DFT results

InGaAl4N3P3 [Cm, no. 8], +3% uniaxial strain along [100] by SevenNet-l3i5 (machine-learned potential) → cell volume per atom 16.1 Å³/atom
MgNb2S6 [C2/m] by MACE-MPA-0 (machine-learned potential) (remark: doubtful: it relaxed to a cell whose proportions differ from the given one's by over 8%) → cell volume per atom 26.0 Å³/atom
Nb2Zn [I4/mmm] by WC → cell volume per atom 16.4 Å³/atom
HfFe3Al2 [Cmmm, no. 65] by MACE-MPA-0 (machine-learned potential) → cell volume per atom 13.2 Å³/atom